Computed values

VMo₂TaS₈ (space group Pmm2), sheared by +1.5% between the [010] and [100] axes
functional: rVV10
lowest zone-centre optic mode frequency (negative when imaginary): 23.73 cm⁻¹